* ScH2 on ZnO(10-10): r2SCAN interface energy -2.46 J/m²
* ErAs/4H-SiC(000-1) interface: r2SCAN interface energy 2.32 J/m²
* RuB2/Ga2AsSb(001) interface: r2SCAN interface energy 1.33 J/m²
* V3Ge/SiGe(001) interface: r2SCAN interface energy 0.98 J/m²
* LaIr5/BP(110) interface: r2SCAN interface energy 0.55 J/m²
* LaRh2/3C-SiC(110) interface: r2SCAN interface energy 1.39 J/m²
* Ta2B on SiGe(110): r2SCAN interface energy 1.16 J/m²
* ZrGe/Si(111) interface: r2SCAN interface energy 0.87 J/m²
* TiSi/Si(110) interface, with interfacial Cl: r2SCAN interface energy 1.11 J/m²
* Ti3Pt/AlGaSb2(001) interface: r2SCAN interface energy 0.56 J/m²
* MgGa2/GaP(001) interface: r2SCAN interface energy 0.58 J/m²
* Ag/BeTe(001) interface: r2SCAN interface energy 0.75 J/m²
* Zr3In/GaAs(110) interface: r2SCAN interface energy -0.26 J/m²
* Cr3Ga/ZnS(110) interface: r2SCAN interface energy 1.64 J/m²
* CuSe2/GaN(10-10) interface: r2SCAN interface energy 1.09 J/m²
* MgB2 on Ga2AsP(001): r2SCAN interface energy 0.33 J/m²
* PtTe/4H-SiC(0001) interface: r2SCAN interface energy 0.70 J/m²
* Ir/BAs(001) interface: r2SCAN interface energy 1.33 J/m²
* Hf5Sn3/GaN(0001) interface: r2SCAN interface energy -0.03 J/m²
* ZrC/AlGaAs2(001) interface: r2SCAN interface energy 0.35 J/m²
* LaS/diamond(001) interface: r2SCAN interface energy 3.97 J/m²
* ErSi on In2AsP(110): r2SCAN interface energy -0.08 J/m²
* AuCu3 on 3C-SiC(110): r2SCAN interface energy 2.32 J/m²
* LaIr2 on AlGaAs2(001): r2SCAN interface energy 0.31 J/m²
* Ru2B3 on H-terminated diamond(001): r2SCAN interface energy 2.92 J/m²
* Hf3Ge2/β-Ga2O3(001) interface: r2SCAN interface energy -2.22 J/m²
* Sc3FeC4/diamond(001) interface: r2SCAN interface energy 3.27 J/m²
* Re3B on 3C-SiC(110): r2SCAN interface energy 2.69 J/m²
* ScH2/diamond(110) interface: r2SCAN interface energy 2.98 J/m²
* InP3 on 6H-SiC(000-1): r2SCAN interface energy 1.47 J/m²
* MoSi2/Si(001) interface, with interfacial Ti: r2SCAN interface energy 1.42 J/m²
* ZrN/GaSb(110) interface: r2SCAN interface energy 1.12 J/m²